compound, space group, system, functional, lowest optical-branch frequency at the BZ center (negative for an imaginary mode) [cm^-1]
Sc₂InAlN₄, #166, -, PET-OMat-S+D3(BJ) (machine-learned potential), 117.0
SnGe2SiO8, C2, -, MACE-MPA-0 (machine-learned potential), 66.21
α-molybdenum diboride, -, biaxially strained by -1% in the (0001) plane, PBEsol, 315.7
Pt₂GeSi, #11, -, MACE-MPA-0 (machine-learned potential), 29.92